Au (space group R-3m, rhombohedral)
functional: r2SCAN
interband contribution to ε_2 at 3 eV: 7.3
interband contribution to ε_2 at 5 eV: 4.4

Y3Zn4Si4 (space group Immm, orthorhombic)
functional: r2SCAN
interband contribution to ε_2 at 3 eV: 16
interband contribution to ε_2 at 5 eV: 11

Ta2Rh5Ga (space group Pbam)
functional: r2SCAN
interband contribution to ε_2 at 0.5 eV: 38
interband contribution to ε_2 at 0.75 eV: 38
interband contribution to ε_2 at 1 eV: 36
interband contribution to ε_2 at 1.25 eV: 29
interband contribution to ε_2 at 1.5 eV: 29
interband contribution to ε_2 at 2 eV: 28

CuAu3Zn4 (space group R-3m, rhombohedral)
functional: r2SCAN
interband contribution to ε_2 at 3 eV: 12
interband contribution to ε_2 at 5 eV: 3.9

Ba2RhPtSn4 (space group Amm2, orthorhombic)
functional: r2SCAN
interband contribution to ε_2 at 0.5 eV: 37
interband contribution to ε_2 at 0.75 eV: 24
interband contribution to ε_2 at 1 eV: 19
interband contribution to ε_2 at 1.25 eV: 14
interband contribution to ε_2 at 1.5 eV: 12
interband contribution to ε_2 at 2 eV: 11

Rh4Ir5 (space group I4/mmm, tetragonal)
functional: r2SCAN
interband contribution to ε_2 at 0.5 eV: 203
interband contribution to ε_2 at 0.75 eV: 85
interband contribution to ε_2 at 1 eV: 58
interband contribution to ε_2 at 1.25 eV: 48
interband contribution to ε_2 at 1.5 eV: 44
interband contribution to ε_2 at 2 eV: 38

ScHfIrZn (space group F-43m, cubic)
functional: r2SCAN
interband contribution to ε_2 at 0.5 eV: 50
interband contribution to ε_2 at 0.75 eV: 41
interband contribution to ε_2 at 1 eV: 30
interband contribution to ε_2 at 1.25 eV: 27
interband contribution to ε_2 at 1.5 eV: 26
interband contribution to ε_2 at 2 eV: 11

ScHf2Pt3 (space group Pmmn, orthorhombic)
functional: r2SCAN
interband contribution to ε_2 at 3 eV: 5.7
interband contribution to ε_2 at 5 eV: 15

PdAg6Au2 (space group C2/m)
functional: r2SCAN
interband contribution to ε_2 at 0.5 eV: 60
interband contribution to ε_2 at 0.75 eV: 21
interband contribution to ε_2 at 1 eV: 8.5
interband contribution to ε_2 at 1.25 eV: 4.7
interband contribution to ε_2 at 1.5 eV: 4.2
interband contribution to ε_2 at 2 eV: 6.3

La2NiGa8 (space group P4/mmm, tetragonal)
functional: r2SCAN
interband contribution to ε_2 at 3 eV: 12
interband contribution to ε_2 at 5 eV: 7.2

ZrMn2Ni9 (space group P4/mmm, tetragonal)
functional: r2SCAN
interband contribution to ε_2 at 3 eV: 21
interband contribution to ε_2 at 5 eV: 7.4

Sr2Cu4BiSb3 (space group P-4m2, tetragonal)
functional: r2SCAN
interband contribution to ε_2 at 3 eV: 16
interband contribution to ε_2 at 5 eV: 6.6

CsTlAgCl4 (space group Cmcm, orthorhombic)
functional: r2SCAN+rVV10
interband contribution to ε_2 at 3 eV: 0.82
interband contribution to ε_2 at 5 eV: 1.8

TiVMn (space group Imma, orthorhombic)
functional: r2SCAN
interband contribution to ε_2 at 0.5 eV: 47
interband contribution to ε_2 at 0.75 eV: 50
interband contribution to ε_2 at 1 eV: 45
interband contribution to ε_2 at 1.25 eV: 36
interband contribution to ε_2 at 1.5 eV: 38
interband contribution to ε_2 at 2 eV: 31

LuHCl (space group R-3m)
functional: r2SCAN+rVV10
interband contribution to ε_2 at 0.5 eV: 2.2
interband contribution to ε_2 at 0.75 eV: 5.9
interband contribution to ε_2 at 1 eV: 4.7
interband contribution to ε_2 at 1.25 eV: 4.1
interband contribution to ε_2 at 1.5 eV: 3.7
interband contribution to ε_2 at 2 eV: 4.1

Sr4AuBi2Sb2 (space group C2/m)
functional: r2SCAN+rVV10
interband contribution to ε_2 at 0.5 eV: 0.32
interband contribution to ε_2 at 0.75 eV: 2.5
interband contribution to ε_2 at 1 eV: 3.5
interband contribution to ε_2 at 1.25 eV: 4.3
interband contribution to ε_2 at 1.5 eV: 6.7
interband contribution to ε_2 at 2 eV: 14

Li2PtH2 (space group Immm, orthorhombic)
functional: r2SCAN
interband contribution to ε_2 at 3 eV: 0.91
interband contribution to ε_2 at 5 eV: 3.9

TbHg3 (space group P63/mmc, hexagonal)
functional: r2SCAN
interband contribution to ε_2 at 3 eV: 11
interband contribution to ε_2 at 5 eV: 5.2

CaAuZn2Sn (space group I4mm, tetragonal)
functional: r2SCAN
interband contribution to ε_2 at 3 eV: 12
interband contribution to ε_2 at 5 eV: 5.3

AgV2Br6 (space group P-31m, trigonal)
functional: r2SCAN+U+rVV10
interband contribution to ε_2 at 3 eV: 0.99
interband contribution to ε_2 at 5 eV: 4.6

BiPd2Se3 (space group P-3m1, trigonal)
functional: r2SCAN
interband contribution to ε_2 at 3 eV: 13
interband contribution to ε_2 at 5 eV: 3.6

Ti3NiRu2 (space group P4/mmm, tetragonal)
functional: r2SCAN
interband contribution to ε_2 at 0.5 eV: 62
interband contribution to ε_2 at 0.75 eV: 36
interband contribution to ε_2 at 1 eV: 25
interband contribution to ε_2 at 1.25 eV: 24
interband contribution to ε_2 at 1.5 eV: 24
interband contribution to ε_2 at 2 eV: 27

La3Ga4Al7 (space group C2/m)
functional: r2SCAN
interband contribution to ε_2 at 3 eV: 18
interband contribution to ε_2 at 5 eV: 6.5

RbIrCdIn2 (space group P4/mmm, tetragonal)
functional: r2SCAN
interband contribution to ε_2 at 0.5 eV: 0.35
interband contribution to ε_2 at 0.75 eV: 0.13
interband contribution to ε_2 at 1 eV: 0.19
interband contribution to ε_2 at 1.25 eV: 0.78
interband contribution to ε_2 at 1.5 eV: 3.7
interband contribution to ε_2 at 2 eV: 12